Within r²SCAN-D4/SMD//B3LYP-D4, aqueous Si–N cleavage in a silicon nitride cluster model (ring Si(NH2)2NH(SiH2NH)3, site Si(NH2)2-NH, etchant HF) (extra explicit waters: 3, etchant: 1 M, mechanism: associative) (remark: this method missed its lab check; in ωB97M-V/SMD it lies below a neighboring minimum, so is no barrier from that side) is found to have a Gibbs energy of the second transition state relative to the separated reactants (2 H transfers, 25 °C) of -6.6 kJ/mol and a Gibbs energy of the fourth transition state relative to the separated reactants (Si-N breaks, 25 °C) of 1.8 kJ/mol. Within ωB97M-V/SMD//B3LYP-D4, the aqueous cleavage of the Si-O bond of Si(OSi(OH)3)(OH)2-OSi(OH)3 (a cluster model of SiO2) by HF2⁻ (extra explicit waters: 3, etchant: 1 M, mechanism: associative) (remark: this method missed its lab check; in ωB97M-V/SMD it lies below a neighboring minimum, so is no barrier from that side) is found to have a Gibbs energy of the second transition state relative to the separated reactants (H transfer, 25 °C) of 17.0 kJ/mol.